| Formula | Space group | Functional | Electronic density of states at the Fermi level N(EF) [per eV per atom] |
|---|---|---|---|
| La6Rh3Sn | P21/m | DFT-r2SCAN | 0.74 |
| FeCo2Pt8 | C2/m | DFT-r2SCAN | 0.78 |
| Ru4Ba2Ge3As | Amm2, No. 38 | DFT-r2SCAN | 0.52 |
| RhNb | P2/m, No. 10 | DFT-r2SCAN | 0.97 |
| NbTaB | Cmcm, No. 63 | DFT-r2SCAN | 0.50 |
| Ga2Rh2La | P4/nmm, No. 129 | DFT-r2SCAN | 0.46 |
| InPt4PdGe | P4/mmm, No. 123 | DFT-r2SCAN | 0.34 |
| Rh3Ni3Mn2 | Pmmm, No. 47 | DFT-r2SCAN | 0.85 |
| Au6SrSi2 | P4/mmm, No. 123 | DFT-r2SCAN | 0.26 |
| MnVS3 | P21/m | DFT-r2SCAN | 0.34 |
| Ga2Cr3V3 | R32, No. 155 | DFT-r2SCAN | 0.45 |
| Sr6RhAu2 | P21/c | DFT-r2SCAN | 0.54 |
| GaInAg2 | R3m, No. 160 | DFT-r2SCAN | 0.33 |
| Co4Ni8Pt | C2/m | DFT-r2SCAN | 0.97 |
| Sc2TaRu3 | Cmmm | DFT-r2SCAN | 0.28 |
| Fe8TaZrHf2 | P3m1, No. 156 | DFT-r2SCAN | 0.58 |
| SrMg2CrH8 | P-3m1 | DFT-r2SCAN | 0.14 |
| Sn3AuSb2 | Immm, No. 71 | r²SCAN+rVV10 | 0.46 |
| AlNi15Ti4 | P4/mmm, No. 123 | DFT-r2SCAN | 0.26 |
| Zn2Ga3Al4 | C2/m | DFT-r2SCAN | 0.34 |
| NiIr3Ge4 | Pm | DFT-r2SCAN | 0.31 |
| In4ScSrO8 | R3m, No. 160 | DFT-r2SCAN | 0.13 |
| IrMnAsO6 | P-31c, No. 163 | r²SCAN+U | 0.17 |
| Ir5Ni5La2 | Pmmm, No. 47 | DFT-r2SCAN | 0.80 |